With DFT-r2SCAN, we obtain for H_i in a-In-Sn-Zn-O (In:Sn:Zn = 1:1:1) (q = 0, d(H–Zn) = 1.72 Å, d(H–In) = 2.45 Å, d_min(H···O) = 2.32 Å) (remark: a learned potential made the glass) a Bader net charge on hydrogen of -0.16 e.
With DFT-r2SCAN, we obtain for one H sitting in an O vacancy of amorphous Sn-Zn oxide having Sn:Zn = 1:1 (q = 0, d(H–Zn) = 1.71 Å, d(H–Sn) = 1.90 Å, d_min(H···O) = 2.60 Å) (remark: a learned potential made the glass) a Bader net charge on hydrogen of -0.32 e.
Calculations on one H sitting in an O vacancy of amorphous In-Si oxide having In:Si = 14:1 (total charge 0, r(H–In)₁ = 1.81 Å, r(H–In)₂ = 1.98 Å, r(H···O) = 2.69 Å to the nearest O) with DFT-r2SCAN (remark: a learned potential made the glass) yield a Bader net charge on hydrogen of -0.42 e.